Computed values

Formula  Space group  Case  Method  Result
Y2MnNi4Sb3  P-4m2  -  MS1  density of states N(E) averaged over approximately E_F ± 0.2 eV 0.536 states/eV per atom; spin polarisation near the Fermi level 1.27 %; highest spin magnetic moment among all atomic sites 3.831 μ_B
YPd6Sb  P4/mmm  -  LAK  density of states N(E) averaged over approximately E_F ± 0.2 eV 0.467 states/eV per atom
Sc2Y2GaSb5  R-3m  -  r2SCAN+SOC  density of states N(E) averaged over approximately E_F ± 0.2 eV 0.452 states/eV per atom
FeCoSn  P3m1  -  r2SCAN  density of states N(E) averaged over approximately E_F ± 0.2 eV 0.563 states/eV per atom; spin polarisation near the Fermi level -31.07 %; highest spin magnetic moment among all atomic sites 2.954 μ_B
La4Au3Pb  Pmm2  at the lattice parameters of La4Au3Ge  mBEEF  density of states N(E) averaged over approximately E_F ± 0.2 eV 0.849 states/eV per atom
Ga2Sb2Se3Te3  P2/m  -  vdW-DF3-opt1  density of states N(E) averaged over approximately E_F ± 0.2 eV 0.388 states/eV per atom
CsCl-type VRu  -  uniaxially strained by +2.4% along [111]  AM05  density of states N(E) averaged over approximately E_F ± 0.2 eV 1.634 states/eV per atom; average v_F 3.030 10⁵ m/s; strain energy per atom 6.584 meV per atom; uniaxial stress σ (positive in tension) 6.685 GPa
HfFe5  F-43m  -  WC  density of states N(E) averaged over approximately E_F ± 0.2 eV 0.966 states/eV per atom; spin polarisation near the Fermi level -26.77 %; highest spin magnetic moment among all atomic sites 2.726 μ_B
TiMo2Si3Ge3  C2  uniaxially strained by +1.2% along [010]  PBEsol  density of states N(E) averaged over approximately E_F ± 0.2 eV 0.398 states/eV per atom; strain energy per atom 1.943 meV per atom; uniaxial stress σ (positive in tension) 3.560 GPa
CoPt2NiAl4  Cmmm  -  r2SCAN  density of states N(E) averaged over approximately E_F ± 0.2 eV 0.430 states/eV per atom
MgScInAl  Pmmm  -  r2SCAN  density of states N(E) averaged over approximately E_F ± 0.2 eV 0.306 states/eV per atom; average v_F 7.619 10⁵ m/s
WTaTe4  Cmm2  at the lattice parameters of WTiTe4  rev-vdW-DF2  density of states N(E) averaged over approximately E_F ± 0.2 eV 0.580 states/eV per atom
EuGe2-type BaSi2  -  uniaxially strained by -2% along [1-100]  MS-PBEl  density of states N(E) averaged over approximately E_F ± 0.2 eV 0.249 states/eV per atom; average v_F 5.640 10⁵ m/s; strain energy per atom 3.105 meV per atom; uniaxial stress σ (positive in tension) -1.922 GPa
Mg2Cu  Fm-3m  -  vdW-DF2  density of states N(E) averaged over approximately E_F ± 0.2 eV 0.464 states/eV per atom; average v_F 9.420 10⁵ m/s; total energy with respect to the P-3m1 structure -142.9 meV per atom
ordered Zr0.5Ti0.5Co  Fm-3m  -  r2SCAN+SOC  density of states N(E) averaged over approximately E_F ± 0.2 eV 0.590 states/eV per atom; highest spin magnetic moment among all atomic sites 1.443 μ_B; largest single-atom μ_orb (magnitude) 0.046 μ_B
Cd3Be2Se3Te2  R3m  at 4 gigapascals  SOGGA  density of states N(E) averaged over approximately E_F ± 0.2 eV 0.236 states/eV per atom
LiTiPb2O6  R3  uniaxially strained by +3% along [1-100]  r2SCAN  density of states N(E) averaged over approximately E_F ± 0.2 eV 0.275 states/eV per atom; strain energy per atom 4.859 meV per atom; uniaxial stress σ (positive in tension) 4.262 GPa
Ta7V  Pmmm  biaxially strained by -1.6% in the (100) plane  r2SCAN  density of states N(E) averaged over approximately E_F ± 0.2 eV 1.342 states/eV per atom; strain energy per atom 7.016 meV per atom; average in-plane normal stress (+ tensile, − compressive) -4.033 GPa
LaB6  Pm-3m  -  WC  density of states N(E) averaged over approximately E_F ± 0.2 eV 0.134 states/eV per atom
SnGe  F-43m  -  AM05  density of states N(E) averaged over approximately E_F ± 0.2 eV 0.043 states/eV per atom; Hill shear modulus 31.07 GPa; Hill-averaged Young's modulus 77.41 GPa; elastic stiffness constant C11 80.78 GPa; elastic stiffness constant C12 35.76 GPa; elastic stiffness constant C44 38.55 GPa
Co2Ni3Pd3  P2/m  +2% uniaxial strain along [010], other dimensions held  PBEsol  density of states N(E) averaged over approximately E_F ± 0.2 eV 1.200 states/eV per atom; spin polarisation near the Fermi level -71.80 %; highest spin magnetic moment among all atomic sites 1.859 μ_B; strain energy per atom 4.865 meV per atom; uniaxial stress σ (positive in tension) 6.262 GPa
AlSb  R-3m  at 2 gigapascals  PBEsol  density of states N(E) averaged over approximately E_F ± 0.2 eV 0.514 states/eV per atom; average v_F 13.74 10⁵ m/s
LaPd4Ga  Cmmm  -  r2SCAN  density of states N(E) averaged over approximately E_F ± 0.2 eV 0.300 states/eV per atom; Hill shear modulus 44.29 GPa; Hill-averaged Young's modulus 119.7 GPa; ν_H 0.351; polycrystalline longitudinal elastic wave velocity v_l 4.467 km s⁻¹; speed of sound (shear waves, polycrystal) 2.142 km s⁻¹
TaMoIr2Co4  Cmmm  under uniaxial strain of +1.5% in the [001] direction, other dimensions fixed  r2SCAN  density of states N(E) averaged over approximately E_F ± 0.2 eV 0.452 states/eV per atom; spin polarisation near the Fermi level -39.03 %; highest spin magnetic moment among all atomic sites 0.890 μ_B